Calculated properties

CdZn3Se4 (Pmn21)
functional: r²SCAN+rVV10
shear modulus μ: 24 GPa
E: 64 GPa

Na2CuAl2 (R-3m)
functional: r²SCAN
shear modulus μ: 15 GPa
E: 36 GPa

Ge3AsP2 (C2/m)
functional: r²SCAN+rVV10
shear modulus μ: 26 GPa
E: 62 GPa

Nd3Dy intermetallic (P6_3/mmc)
functional: r²SCAN+rVV10
shear modulus μ: 19 GPa
E: 49 GPa